Computed values

At the SCAN level, KTaSe2 (space group P-6m2, no. 187) (remark: doubtful: it includes the strain energy of another functional's geometry) shows a heat of formation of -1.0 eV atom⁻¹. According to PET-OMat-S (machine-learned potential), In6As5Sb (space group P-4m2, no. 115) has a heat of formation of -0.2 eV atom⁻¹.